Formula	Symmetry	System	Method	Density of states within about 0.2 eV of the Fermi level [states/eV per atom]
SnCd4STe4	R3m	on the lattice of SnGe4STe4	LDA	0.225